Computed values

MoF6 on GaN(0001) with 75% of top Ga sites capped by OH and 25% by H2O, coverage 0.95 per nm², reacted: MoOF6 (with O from the surface, on Ga)
functional: r2SCAN+rVV10
remark: not checked against measurements; the slab has an unscreened polarization field; the surface is metastable, as it has a lower form; other products may be lower
reactive adsorption energy from the gas (negative if exothermic): -2.23 eV

fluorinated monoclinic HfO2(-111), with 18.3 F per nm², O atom (bonded to C and Si, and to Hf of the surface) of intact adsorbed SiMe3(OMe), coverage 0.76 per nm²
functional: r2SCAN+rVV10
remark: the surface is metastable, as it has a lower form; a bond of the surface opens
d(O–C): 1.47 Å
d(O–Si): 1.78 Å
oxygen–hafnium bond distance to the surface: 2.15 Å
z − z(top heavy atom of the adsorbate-free surface): 1.1 Å

ordered In0.5Al0.5P [No. 115], Ir(In) center
functional: DD-RSH-CAM
zero-phonon energy for hole capture at a centre of charge -1: 1.40 eV
Franck–Condon shift for hole capture at charge -1: 0.19 eV
avg. phonon energy (h⁺ capture at q = -1): 36 meV
lower-bound estimate of the Huang–Rhys parameter S for hole trapping in charge state -1: 5.3
classical NMP hole-capture barrier (initial charge state -1): 1.92 eV
PL peak position for radiative hole capture by the -1 charge state: 1.21 eV

Ga impurity at the (11-21) symmetric tilt boundary with [1-100] tilt axis in hexagonal close-packed Ru, solute on the Ru site 0.7 Å away from the interface plane, boundary area of 0.84 nm² per solute atom
functional: r2SCAN
remark: this method missed its lab check
segregation energy relative to a substitutional site in bulk Ru (negative = favorable segregation): -0.62 eV

amorphous phase of In-Ga-Zn-O with 4:1:1 cation stoichiometry, O atom (bonded to 2 In and 1 Ga; 3.29 Å from the defect) at an O vacancy (charge 0; the missing O was bonded to 3 In; nearest metals In at 1.5 Å, In at 2.3 Å, In at 2.8 Å, In at 3.8 Å and In at 3.9 Å)
functional: HSE06 on r2SCAN geometries
remark: such values missed their lab check; a learned potential made the glass; includes a lasting rearrangement of the glass
C_Q(¹⁷O): 5.88 MHz

mono-H-terminated diamond(100)-(2×1) with one H per dimer atom, etch step (*C)2(*CH)CH + CF3(g) → (*C)2(*CH)C• + CHF3(g) (CF3• taking H), in-plane cell area of 1.01 nm²
functional: transition-state theory on RPBE//r2SCAN+rVV10
remark: r2SCAN+rVV10 missed its lab check on barriers; semilocal DFT tends to lower or remove radicals' barriers
base-10 logarithm of the reaction rate in s⁻¹ per unoccupied site, starting from the gaseous reactant at 1 Torr and 25 °C: -3.6
base-10 logarithm of the reaction rate in s⁻¹ per unoccupied site, starting from the gaseous reactant at 1 Torr and 250 °C: -0.9
base-10 logarithm of the reaction rate in s⁻¹ per unoccupied site, starting from the gaseous reactant at 1 Torr and 600 °C: 0.8

hydroxylated α-Al2O3(0001), with 5.1 terminal OH and 5.1 bridging OH per nm², C atom (in C2H8N, which has no bond to the surface; bonded to 3 H and N; one of 2 alike) of reacted HNMe2 (turned into C2H8N (with H from the slab, with no bond to the surface)), coverage 0.73 per nm²
functional: HSE06 ΔSCF on r2SCAN+rVV10 geometries
remark: not checked against measurements; other products may be lower
C 1s binding-energy shift relative to gas-phase HNMe2 (C bonded to 3 H and N): 1.23 eV

MgCl2(10-14), reaction Mg(PF3)* + PF3(g) → Mg(PF3)2* at a top Mg atom (originally bonded to 5 Cl), 1.56 nm² cell
functional: ωB97M-V//r2SCAN+rVV10
remark: not checked against measurements; a state may be metastable
ΔE_uptake of the ligand: 0.64 eV

the aqueous oxidation of the Ge-Si bond of Ge(SiH3)2(OH)-SiH3 (a cluster model of SiGe) by ClO⁻, 3 further explicit waters, etchant at 1 mol/L, multistep oxidation
functional: ωB97M-V/SMD//B3LYP-D4
remark: this method missed its lab check
relative Gibbs energy of the pre-reactive complex (25 °C, separated reactants as zero): 20.7 kJ/mol
Gibbs free energy of the first transition state (Si-O bond formation) relative to the separated reactants at 25 °C: 38.5 kJ/mol
ΔG(INT) vs. separated reactants (bond intact, 25 °C): 29.8 kJ/mol
Gibbs energy of the second transition state relative to the separated reactants (Ge-O forms, Ge-Si breaks and O-Cl breaks, 25 °C): 38.8 kJ/mol
G_rel of the product complex (25 °C, reference: infinitely separated reactants): -404.1 kJ/mol

gaseous WF5(OtBu), name: (tert-butoxo)pentafluorotungsten
functional: binary-encounter-Bethe (BEB) theory on G0W0 levels//ωB97X-D3(BJ)
remark: not checked against measurements
peak total electron-impact ionisation cross-section: 21.7 Å²
electron energy at the ionization cross section maximum: 97 eV

hydroxyl-bearing (111) face of Y2O3 (bixbyite structure) with 3.1 OH per nm² in bridging sites, band of the bend of OH bonded to three Y (the higher in wavenumber of 2 such; one mode per cell) at the reacting site after the step O-H* + MoO2Cl2 → O-MoO2Cl* + HCl, simulation cell of 1.9 nm²
functional: rev-vdW-DF2
remark: such values missed their lab check in r2SCAN+rVV10; the product may have lower forms
ν̃_harm: 607 cm^-1

a Ge dangling bond (backed by two Si and one Ge) with added H near the interface of SiO2 on relaxed Si0.5Ge0.5(001), 0.6 Å into the Si0.5Ge0.5 from interface 2
functional: r2SCAN
remark: one site in one model; this method missed its lab check
germanium-hydrogen bond length, charge state 0: 1.522 Å
harmonic Ge-H bond-stretching frequency, q = 0: 2149 cm^-1
anharmonic Ge-H stretch LVM frequency, charge state 0: 2084 cm^-1
harmonic Ge-D stretch wavenumber at charge state 0: 1531 cm^-1
anharmonic Ge–D stretching-mode wavenumber (q = 0): 1497 cm^-1